First-principles data

Ta2VC3 (Immm)
functional: PBEsol
energy of formation: -0.60 eV per atom

tetragonal Cd2SeS (No. 115), iodine-for-selenium substitution (ISe) (site 2 of 2), sublattice concentration 1/6
functional: PW91
calculated widest gap near the Fermi level: 0.870 eV
calculated gap between filled and empty levels: 0.000 eV

C54 TiGe2 (No. 70), (100) facet, d_slab = 5.0 Å
functional: PBEsol
density of states within about 0.2 eV of the Fermi level: 0.706 states/eV per atom

WPCl, neutral phosphorus-on-chlorine antisite defect (PCl) in a sheet, periodic cell with 36 atoms
functional: HSE06
remark: doubtful
electron affinity: 6.27 eV

Mo2SSe3 (P3m1)
functional: HSE06
calculated widest gap near the Fermi level: 1.274 eV
calculated gap between filled and empty levels: 1.274 eV

cubic NiW3 (No. 221), (111) facet, d_slab = 11.2 Å
functional: PBEsol
density of states within about 0.2 eV of the Fermi level: 0.957 states/eV per atom

monoclinic NiPtIr2Si4 (No. 6), neutral silicon vacancy (VSi) (site 3 of 4), periodic cell with 32 atoms
functional: PBE
mean outward shift of the defect site's first shell of neighbours: -0.024 Å
largest shift of a host atom: 0.133 Å

tetragonal MgCuFeMo (No. 99), (110) facet, d_slab = 5.6 Å
functional: RPBE
remark: doubtful: it includes the strain energy of another functional's geometry
surface energy: 1.73 J/m²